Calculated properties

Q: What does PBE give for In2SbAs in P-4m2 (uniaxial strain ε = -1.5% along [001])?
A: The energy relative to the unstrained structure is 0.869 meV per atom and the stress along the uniaxial loading direction (positive for tension) is -0.517 GPa.

Task: estimate the PET-OMat-S+D3(BJ) (machine-learned potential) result for SnGa2O4 in Ama2 (+2.25% shear strain between [001] and [100]).
Answer: energy relative to the unstrained structure 0.835 meV per atom and stress in shear 0.786 GPa

Task: estimate the SevenNet-0 (machine-learned potential) result for ZrTiH2 in Pmmm (+3% uniaxial strain along [010], other dimensions held).
Answer: energy relative to the unstrained structure 4.869 meV per atom and stress along the uniaxial loading direction (positive for tension) 4.251 GPa

Q: What does PET-MAD-S 1.6 (machine-learned potential) give for La2CdSnO6 in P21/c (+2.4% [100]/[010] shear strain)?
A: The energy relative to the unstrained structure is 1.407 meV per atom and the stress in shear is 1.310 GPa.

Q: What does PBE give for SiGe in P-6m2 (-1.6% equibiaxial strain in (0001))?
A: The energy relative to the unstrained structure is 6.991 meV per atom and the half-trace of the in-plane stress tensor (compression negative) is -3.270 GPa.

Q: What does PBEsol give for Si2GeO6 in C222 (uniaxial strain ε = +2% along [100])?
A: The energy relative to the unstrained structure is 2.041 meV per atom and the stress along the uniaxial loading direction (positive for tension) is 2.395 GPa.

Task: estimate the optB86b-vdW result for cristobalite-type boron arsenate (+1.5% equibiaxial strain in (001)).
Answer: energy relative to the unstrained structure 0.673 meV per atom and half-trace of the in-plane stress tensor (compression negative) 0.924 GPa

Q: What does PET-OMat-S (machine-learned potential) give for a sheet of WS2 (+4.8% biaxial strain in its plane)?
A: The energy relative to the unstrained structure is 66.11 meV per atom and the mean normal membrane stress (tension positive) is 6.935 N/m.

Q: What does PET-OMat-S (machine-learned potential) give for MnFeCo2 in P4mm (-1% uniaxial strain along [100])?
A: The energy relative to the unstrained structure is 0.727 meV per atom and the stress along the uniaxial loading direction (positive for tension) is -2.602 GPa.

Task: estimate the PET-OMat-S+D3(BJ) (machine-learned potential) result for In2SbI in P63mc (-1% equibiaxial strain in (0001)).
Answer: energy relative to the unstrained structure 1.068 meV per atom and half-trace of the in-plane stress tensor (compression negative) -0.433 GPa

Task: estimate the PBE+D3(BJ) result for cadmium(II) chloride (CdCl2) in R-3m (+3% [0001]/[1-100] shear strain).
Answer: energy relative to the unstrained structure 0.373 meV per atom and stress in shear 0.161 GPa

Q: What does PBE+D2 give for wurtzite AlAs in P63mc (-1.5% biaxial strain in the (0001) plane)?
A: The energy relative to the unstrained structure is 5.334 meV per atom and the half-trace of the in-plane stress tensor (compression negative) is -2.575 GPa.